MgCdSSe (Pmc21)
functional: r2SCANh
calculated largest energy gap near the Fermi level: 2.945 eV
calculated gap between the highest occupied and lowest unoccupied levels: 2.945 eV

SnCuPd (I4/mmm, tetragonal), (001)-oriented surface, 6.8 Å thick film
functional: PET-MAD-S 1.6 (machine-learned potential)
surface energy: 0.80 J m⁻²

Ni4WMoSi6 (Pm, monoclinic)
functional: optPBE-vdW
atomic volume: 13.3 Å³ per atom

VRh (P4/mmm)
functional: DFT-LDA
average DOS within approximately ±0.4 eV of the Fermi level: 1.117 states/eV per atom

GeS, neutral point defect V(S) in a sheet, supercell of 32 atoms
functional: HISS
calculated largest energy gap near the Fermi level: 1.871 eV
calculated gap between the highest occupied and lowest unoccupied levels: 1.871 eV

CaAs2 (P2_1/m, monoclinic), (010)-oriented surface, 3.8 Å thick film
functional: WC
remark: doubtful: it includes the strain energy of another functional's geometry
surface energy: 0.66 J m⁻²

Zr2ScMg (P4mm, tetragonal), (110)-oriented surface, 4.5 Å thick film
functional: HSE06 hybrid DFT
workfunction: 3.52 eV

LiLa2FeO6 (R-3), S substituting for O, 1 in 24
functional: r2SCAN+rVV10
remark: not the ground state; doubtful: it includes the strain energy of another functional's geometry
substitution energy E_sub: 3.88 eV

Bi3In3Se8 (R-3m, rhombohedral)
functional: DFT-LDA
average DOS within approximately ±0.4 eV of the Fermi level: 0.244 states/eV per atom

PtRbCsC2 (P3m1, trigonal)
functional: r2SCAN meta-GGA
unit cell dimension a: 5.560 Å
c-axis length: 5.207 Å

W3TaS2Se6 (P3m1, trigonal), neutral point defect Ta(W) (site 2 of 3), supercell of 36 atoms
functional: DFT-LDA
average DOS within approximately ±0.4 eV of the Fermi level: 0.304 states/eV per atom

Ge5Si (P31m), In substituting for Si, 1 in 6
functional: r2SCAN+D3(BJ)-ATM
calculated gap between the highest occupied and lowest unoccupied levels: 0.000 eV

Al6Ge5 (R-3c, rhombohedral), point defect Mg(Al), substituted fraction x = 1/24
functional: HSE06 hybrid DFT
remark: doubtful: it includes the strain energy of another functional's geometry
substitution energy E_sub: 0.35 eV

In4AsP3S8Se8 (C2, monoclinic)
functional: r2SCAN meta-GGA
density: 3.848 g cm⁻³
average nearest-neighbor distance: 2.205 Å
unit cell dimension a: 18.42 Å
lattice constant b: 9.352 Å
c-axis length: 8.400 Å
interaxial angle β in the conventional cell: 115.3 deg

Sn3GeSSe7 (P3m1, trigonal), point defect As(Se) (site 6 of 7), substituted fraction x = 1/21
functional: GAM
remark: doubtful: it includes the strain energy of another functional's geometry
substitution energy E_sub: 1.58 eV

Ga3Al2As3Sb2 (Cm), Si substituting for As (next to 1 Al and 3 Ga), 1 in 9
functional: HSE06 hybrid DFT
calculated largest energy gap near the Fermi level: 1.329 eV
calculated gap between the highest occupied and lowest unoccupied levels: 0.000 eV

In4ScY2La (R-3m, rhombohedral)
functional: DFT (PBEsol)
elastic modulus C33: 123.2 GPa
elastic modulus C44: 19.24 GPa
Hill-averaged Poisson ratio: 0.340
longitudinal sound velocity vl (polycrystalline): 3.706 km s⁻¹
polycrystalline transverse sound velocity: 1.825 km s⁻¹
elastic Debye temperature θD: 206.8 K

NbTiHfSi6 (Imm2, orthorhombic)
functional: PET-OMat-S (machine-learned potential)
E_f: -0.38 eV/atom

PdIrSi2 (Pmc2_1, orthorhombic)
functional: DFT (PBEsol)
atomic volume: 14.3 Å³ per atom

Y4AgIn (P4/mmm), Pd substituting for Ag, 1 in 4
functional: r2SCAN meta-GGA
unit cell dimension a: 3.570 Å
c-axis length: 13.21 Å
average bond length at the dopant site (8 nearest neighbors): 3.070 Å
relative change in volume per atom: -0.573 %

PtIrGe2 (P2_1/m, monoclinic), (010)-oriented surface, 5.5 Å thick film
functional: HSE06 hybrid DFT
remark: doubtful
average DOS within approximately ±0.2 eV of the Fermi level: 0.378 states/eV per atom

SrSiO3 (P-1), Cr substituting for Si (site 3 of 3), 1 in 6
functional: HLE17
M_tot per cell: 2.002 μB
highest spin moment of any atom: 1.916 μB

BiTlNaCs (R3m, rhombohedral), point defect Se(Bi), substituted fraction x = 1/8
functional: SevenNet-l3i5 (machine-learned potential)
substitution energy E_sub: -1.98 eV

MnFeNi2 (R3m), (11-20) surface, 7.3 Å film
functional: DFT (PBEsol)
remark: doubtful
average nearest-neighbor distance: 2.379 Å
slab thickness between the outermost nuclei: 6.232 Å
smallest interatomic separation: 2.358 Å